Computed values

- alpha-quartz SiO2 (P3221), interstitial O next to interstitial O, charge -1, spin 1/2, about C1 symmetry, nucleus: Si with 4 O at 1.59 to 1.63 Å, 3.21 Å from the atom with the most spin: r²SCAN on HSE06 geometries (remark: the isotropic part lacks core polarization) isotropic ²⁹Si hyperfine parameter A_iso -0.04 MHz, b(²⁹Si) (A∥ = a + 2b) -0.53 MHz